InTaO₃ (No. 12)
functional: r²SCAN
average partial charge on indium by Bader partitioning: 0.80 e
average partial charge on tantalum by Bader partitioning: 3.01 e
average partial charge on oxygen by Bader partitioning: -1.27 e

TiV₄Mo₃ (No. 123)
functional: r²SCAN
logarithmic volume derivative of the magnetic moment: 9.03
bulk modulus (K): 187 GPa

YMg6Ag4 (P-6m2)
functional: r²SCAN
n(Y 4d) per atom summed over filled states: 2.4
centroid of the occupied Y 4d PDOS (E_F = 0): -1.28 eV
n(Ag 4d) per atom summed over filled states: 9.9
centroid of the occupied Ag 4d PDOS (E_F = 0): -5.37 eV

Y₆CoZn₅ (No. 71)
functional: r²SCAN
n(Y 4d) per atom summed over filled states: 2.5
centroid of the occupied Y 4d PDOS (E_F = 0): -1.73 eV
n(Co 3d) per atom summed over filled states: 7.8
centroid of the occupied Co 3d PDOS (E_F = 0): -1.97 eV
n(Zn 3d) per atom summed over filled states: 9.9
centroid of the occupied Zn 3d PDOS (E_F = 0): -7.21 eV

MnSc₂S₄ (No. 12)
functional: r²SCAN
average partial charge on manganese by Bader partitioning: 1.30 e
average partial charge on scandium by Bader partitioning: 1.86 e
average partial charge on sulfur by Bader partitioning: -1.26 e

BaSrMg2 (P4/mmm)
functional: r²SCAN
magnitude of e²qQ/h at the Sr site: 3.19 MHz
highest nuclear quadrupole resonance frequency of strontium: 0.531 MHz
V_zz(Mg): 0.27 ×10²¹ V/m²
asymmetry parameter of the electric field gradient at Mg: 0.95
magnitude of e²qQ/h at the Mg site: 1.32 MHz
highest nuclear quadrupole resonance frequency of magnesium: 0.352 MHz

tetragonal zirconium dioxide
functional: r²SCAN
V_zz(Zr): 5.98 ×10²¹ V/m²
asymmetry parameter of the electric field gradient at Zr: 0.00
magnitude of e²qQ/h at the Zr site: 25.4 MHz
highest nuclear quadrupole resonance frequency of zirconium: 7.63 MHz
V_zz(O): 0.86 ×10²¹ V/m²
asymmetry parameter of the electric field gradient at O: 0.05

ordered FeSb₀.₅As₁.₅ (No. 6)
functional: r²SCAN
atomic volume: 17 A^3/atom

iodine trifluoride (No. 62)
functional: r2SCAN+rVV10
E_hull: 101 meV/atom
E_coh: 2.48 eV per atom
D_calc: 4.67 g/cm³
ΔH_f (incl. SOC): -1.458 eV per atom

PuRh₃B₂ (No. 191)
functional: r²SCAN
n(Pu 6d) per atom summed over filled states: 2.2
centroid of the occupied Pu 6d PDOS (E_F = 0): -3.30 eV
n(Pu 5f) per atom summed over filled states: 5.4
centroid of the occupied Pu 5f PDOS (E_F = 0): -0.99 eV
n(Rh 4d) per atom summed over filled states: 8.1
centroid of the occupied Rh 4d PDOS (E_F = 0): -3.55 eV

Mn3(SeO3)4 (P-1)
functional: r2SCAN+U+rVV10
magnetic moment: 0.7 μB/atom

ordered Sr₀.₅Ca₀.₅Zn₅ (No. 47)
functional: r²SCAN
compression modulus: 68 GPa